DFT results

DFT-PBEsol predicts that w-Al₀.₇₅Sc₀.₂₅N with mutually compensating cation and nitrogen vacancies (4.17% and 4.17% of the respective sublattices) (no applied stress, one quasirandom Al₃₄Sc₁₂N₄₆ supercell, single-domain homogeneous reversal by way of the h-BN-type structure) (remark: the same calculation in r2SCAN+rVV10 missed its lab check; real films switch at far lower fields) has an ideal coercive field from the steepest point of the switching energy profile, forward of 9.4 MV/cm and an ideal coercive field from the steepest point of the switching energy profile, backward of 11.4 MV/cm. r²SCAN+rVV10 on rescaled rev-vdW-DF2 geometries predicts that a single Sb-for-Co substitution 0.9 Å under the mixed Co–Si termination of CoSi(100) (Sb shifts off the site during geometry optimization) (remark: the same calculation in rev-vdW-DF2 missed its lab check on pure metals; the slab may have a lower magnetic state; reference state: metastable, as a structure with a displaced host atom lies over 1 eV lower) has an impurity segregation energy, E(this site) − E(same site type 4.3 Å deep) of -5.95 eV. HISS gives an undercoordinated Si atom with one dangling bond and one bond each to Ge, O and Si in the vicinity of the interface of SiO₂ with strained Si₀.₅Ge₀.₅(001) lattice-matched to Si (0.7 Å into the Si0.5Ge0.5 from interface 2, total charge +1, reaction: among the atoms of Si-H + H in a bond of the channel, a step that breaks Si-H and Si-H and forms Si-Si and H-H) (remark: one path at one site in one model; the H2 is bound to the site; the same calculation in HSE06 missed its lab check) an energy of the final state relative to the initial state of 0.47 eV. r²SCAN+rVV10//rev-vdW-DF2 gives Ru(CO)/RuAl(100) (Al-terminated) (remark: the same calculation in rev-vdW-DF2 missed its lab check) a formation energy (reference phases: Ru(s), CH₄(g), H₂O(g), H₂(g)) of 2.55 eV. r²SCAN with semicore states predicts that a Zn atom (bonded to 4 O at 1.96 to 2.07 Å) in amorphous mixed oxide of indium, gallium and zinc in the atomic proportions 5:1:3 (quenched, defect-free, sample ID 3) (remark: such values missed their lab check; a learned potential made the glass) has a nuclear quadrupole coupling constant C_Q of ⁶⁷Zn of 12.3 MHz. r²SCAN-D4//ωB97X-D3(BJ) predicts that the reaction IrF₃(OH)(g) + e⁻ → IrF₃(g) + OH⁻(g) (remark: not checked against measurements) has a reaction threshold energy from thermochemistry at 0 K of 1.96 eV. r²SCAN+rVV10 predicts that one He atom in vitreous HfAl₂O₅ (at the bottleneck of one simulation cell, within a ring of 4 Al, 2 Hf and 6 O, centered 1.83 Å from the nearest atom of the unperturbed glass, shortest contact He···O 2.07 Å) (remark: not checked against measurements; a learned potential made the glass) has a bottleneck energy of the easiest permeation path through the glass, relative to the permeant in vacuum of 1.22 eV, a diffusion barrier (highest point on the lowest-barrier path through the glass, relative to the lowest-energy site) of 1.08 eV and a change in the permeation barrier due to zero-point motion of 0.08 eV. DFT-r2SCAN gives an O atom (bonded to 1 In and 2 Ga; to 2 In and 2 Ga without the defect; 2.34 Å from the defect) at an O vacancy holding two H (charge +2; as one H on metal and a hydroxyl; the missing O was bonded to 1 In and 2 Ga; nearest metals Ga at 1.6 Å, In at 2.1 Å, Ga at 2.7 Å, Ga at 3.0 Å and In at 3.2 Å) in amorphous indium gallium oxide with an atomic In:Ga ratio of 1:1 (remark: such values missed their lab check; a learned potential made the glass) a NQCC C_Q for ¹⁷O of 3.99 MHz and an asymmetry parameter η of the electric field gradient tensor of 0.85. DFT-r2SCAN gives a Ga atom (with a share of the trapped electrons; neighbours O at 1.88, 1.91 and 1.93 Å; nearest metal Ga at 2.67 Å; 1.6 Å from the defect) at an O vacancy (charge 0; the missing O was bonded to 2 Ga and 1 Zn; nearest metals Ga at 1.6 Å, Ga at 1.7 Å, Zn at 2.6 Å, Ga at 3.3 Å and Zn at 3.5 Å) in low-density non-crystalline InGaZnO₄ (mass density 5.24 g/cm³) (remark: such values missed their lab check; a learned potential made the glass) a ⁷¹Ga quadrupolar coupling constant C_Q of -11.9 MHz and an asymmetry parameter η of the electric field gradient tensor of 0.04. ωB97M-V//ωB97X-D3(BJ) gives the loss of OCH₂CF₃ from GaCl₂(OCH₂CF₃) to give GaCl₂ in the gas phase (remark: not checked against measurements) a BDE(0 K) of 3.75 eV. transition-state theory on r²SCAN+rVV10 gives the reaction MoO2Cl2 → MoO2Cl* + Cl* at a full inhibitor layer of 1-hexyne (bound by BuCCH → C6H9* + ½ H2; 5.9 per nm²) on clean Mo(110) surface (A = 1.54 nm², P = 10 Pa) (remark: not checked against measurements; from a constrained structure, not a true saddle; the inhibitors move aside, over an unknown barrier; the top may be a constrained point on the way into the layer; with estimated vibrations) an Arrhenius activation energy for reaction from the adsorbed state (400 °C) of 2.25 eV, a log10 of the attempt frequency for reaction from the adsorbed state in s⁻¹ at 400 °C of 11.8, a log k (base 10, k in s⁻¹) for the surface reaction from the adsorbed state at 400 °C of -5.0, a log kb (base 10, backward reaction, s⁻¹) at 400 °C of -1.8 and a log₁₀ of the forward reaction rate per surface site (s⁻¹) at 400 °C, back reaction ignored of -14.9. HSE06 on r²SCAN geometries predicts that a Ga atom (bonded to 4 O; 3.77 Å from the defect) at an O vacancy (charge 0; the missing O was bonded to 1 In and 2 Ga; nearest metals Ga at 1.4 Å, Ga at 1.7 Å, In at 2.3 Å, Ga at 3.5 Å and Zn at 3.6 Å) in amorphous mixed oxide of indium, gallium and zinc in the atomic proportions 2:3:1 (remark: such values missed their lab check; a learned potential made the glass) has a ⁷¹Ga quadrupolar coupling constant C_Q of -9.0 MHz. r²SCAN+rVV10 gives polar orthorhombic (Pca21) ZrO₂ with Bi on 12.5% of the cation sites and compensating vacancies on 3.12% of the O sites (stress-free, Zr₂₈Bi₄O₆₂ SQS supercell, one configuration) (remark: not checked against measurements) an ε∞ (mean) of 5.21. CCSD(T)//ωB97X-D3(BJ) predicts that the gas-phase dissociation SnMe(NH2)3 → SnMe(NH2)2 + NH2 (remark: not checked against measurements) has a BDE(0 K) of 3.24 eV. PBE0-D3(BJ)/SMD//B3LYP-D4 with no outer waters gives ligand exchange between [NbO(OH)₄(H₂O)]⁻ and HF yielding [NbOF(OH)₃(H₂O)]⁻ and H₂O in aqueous solution (remark: not checked against measurements, and ωB97M-V/SMD's mean absolute error on binding constants is 8.1 log units) a log10 equilibrium constant (25 °C) of 11.3. DFT-PBEsol gives tetragonal (P42/nmc) Hf0.5Zr0.5O2 with La on 6.25% of the cation sites and compensating vacancies on 1.56% of the O sites (clamped to the polar phase's (001) plane at -1% biaxial strain, in its own lowest orientation, one quasi-random Hf15Zr15La2O63 cell) (remark: not checked against measurements; the tetragonal cell is distorted, and is tetragonal only on average) a calculated band gap (counting any defect levels) of 3.98 eV.